Simulation summary

tetragonal Ti5AuIn4 (space group P4/mmm), (101) surface, t_film = 11.7 Å by r2SCAN+SOC → work function 3.71 eV